With hybrid DFT (HSE06), we obtain for trigonal Rb3Sc(BO3)2 [#164] a calculated smallest direct band-gap energy Eg,dir of 4.27 eV and a calculated SOC-corrected band gap of 4.27 eV.
Calculations on tetragonal Ag2HfF6 [#136] with hybrid DFT (HSE06) yield a calculated smallest direct band-gap energy Eg,dir of 4.31 eV, a calculated SOC-corrected band gap of 4.23 eV and a calculated Eg^dir (with SOC) of 4.23 eV.
Calculations on tetragonal Y5In4Al [#123] with DFT (r2SCAN) yield a mean atoms-in-molecules (AIM) basin volume for Y of 18.4 Å^3, a mean atoms-in-molecules (AIM) basin volume for In of 33.9 Å^3 and a mean atoms-in-molecules (AIM) basin volume for Al of 30.6 Å^3.
With DFT (r2SCAN), we obtain for tetragonal Mg3TiAu12 [#123] a smallest gold–gold separation d_min of 2.88 Å, a shortest Ti–Au distance of 2.88 Å and a shortest Mg–Au distance of 2.90 Å.